Q: What does r²SCAN give for NZr (P6$_{3}$/mmc) (spin-orbit: if heavy)?
A: The 300 K resistivity of 8-nm-wide square nanowires from r2SCAN, corrected for spin-orbit interaction where applicable is 29.2 μΩ·cm.

Task: estimate the r2SCAN, with independent particles result for La9BiP6S2 (P2/m).
Answer: extinction coefficient k of the film at 193 nm 2.05, thin-film refractive index (n) at λ = 193 nm 2.09 and thickness needed to block 193 nm light to OD 3 51 nm

Task: estimate the strained cells' levels (r2SCAN, without spin-orbit coupling) result for CdAsP (I212121) (temperature: 600, bands: hse06, carriers: holes, doping: 19).
Answer: hole deformation potential Ξ$_{h}$ 0.4 eV

Task: estimate the r²SCAN result for AlSiTa (Fdd2).
Answer: shear modulus μ 104 GPa and elastic modulus 260 GPa

Q: What does r2SCAN+rVV10 give for Na$_{2}$S$_{3}$ (C2)?
A: The V/N is 22 Å^3/atom.

Task: estimate the r²SCAN result for K3GeBS5 (P-1).
Answer: V/N 30 Å^3/atom

Task: estimate the r2SCAN with spin-orbit coupling, by independent particles and with the shift to HSE06's gap, at long wavelengths result for Be$_{7}$MgTe$_{8}$ (C2) (gap: HSE06, wavelength: 635, thickness: 500).
Answer: independent-particle refractive index with SOC in the long-wavelength limit 2.58 and long-wavelength birefringence in the independent-particle approximation with spin-orbit coupling 0.004

Q: What does Boltzmann equation in the hybrid HSE06, with Sr's mass set to 40 give for AlO$_{6}$Sr$_{2}$V (Fm$\bar{3}$m) (temperature: 300, grain: 20, mass of: Sr, mass: 40.0)?
A: The average lattice thermal conductivity at 300 K for a grain size of 20 nm (BTE, HSE06, atomic mass of one element changed) is 5.24 W m-1 K-1.

Q: What does r²SCAN give for Mg2SnO4 (P4122)?
A: The shear modulus μ is 75 GPa and the elastic modulus is 193 GPa.

Task: estimate the Ziman's formula (on r2SCAN's electron-phonon coupling, with PBEsol's spin-orbit correction) result for BiLa$_{2}$Te (R$\bar{3}$m) (spin-orbit: if heavy).
Answer: (1/ρ)(dρ/dT) of the phonon-limited resistivity at 300 K in r2SCAN with any SOC correction 0.344 % per K

Q: What does r²SCAN give for Nd2CuO4-type La$_{2}$O$_{4}$Pd?
A: The formation energy is -2.8 eV per atom.

Task: estimate the GGA-PBEsol result for a (10$\bar{1}$0)-oriented surface of InSn$_{4}$ (P6/mmm).
Answer: surface energy σ 0.4 J m-2